Calculated properties

r2SCAN+rVV10 gives CuInO(AsO<sub>4</sub>) [P2<sub>1</sub>/c] a formation energy of -1.4 eV per atom.

r2SCAN+rVV10 gives LaBiO<sub>2</sub> [C2/m] a formation energy of -2.6 eV per atom.